DFT results

Formula  Case  Method  Result
aqueous [MoOCl(OH)3(H2O)]⁻  distorted octahedral, doublet  B3LYP-D4/C-PCM with no outer waters  internuclear distance of the Mo–Cl bond 2.460 Å; bond length R(Mo–O_oxo) 1.694 Å; shortest Mo–O(hydroxo) bond distance 1.959 Å; longest Mo–OH bond 1.984 Å; Mo–O(water) bond distance 2.606 Å
aqueous [MoCl2(H2O)4]⁺  octahedral, quartet  B3LYP-D4/C-PCM with no outer waters  internuclear distance of the Mo–Cl bond 2.421 Å; Mo–O(water) bond distance 2.163 Å
neutral complex [MoCl(OH)₃(H₂O)₂] in water  distorted octahedral, triplet  B3LYP-D4/C-PCM with no outer waters  internuclear distance of the Mo–Cl bond 2.407 Å; shortest Mo–O(hydroxo) bond distance 1.913 Å; longest Mo–OH bond 1.954 Å; length of the shortest Mo–OH₂ bond 2.206 Å; maximum Mo–O(water) bond length 2.316 Å